Calculated properties

* a (111) superlattice of perovskite SrTiO3 and CaZrO3, 3 and 1 cation planes in turn, stress-free, space group R3, pseudocubic axes a ≤ b ≤ c: LDA (remark: the same calculation in r2SCAN+rVV10 missed its lab check; the cell is polar, so this may be a frozen ferroelectric's response; omits the quantum motion that keeps real SrTiO3 non-polar) soft-mode wavenumber along c 178 1/cm, soft-mode fraction of the ionic dielectric constant along a 0.14, fraction of the c-axis ionic permittivity due to the soft mode 0.14
* anatase TiO2 with 2 Dy for Ti and 1 O vacancy in 16 formula units, lowest arrangement found, stress-free, space group Pm, the ideal anatase cell's axes a ≤ b: LDA (remark: the same calculation in r2SCAN+rVV10 missed its lab check; the anatase cell is probably only metastable; functionals disagree on whether it's polar; the cell is polar, so this may be a frozen ferroelectric's response) soft-mode wavenumber along c 314 1/cm, fraction of the c-axis ionic permittivity due to the soft mode 0.14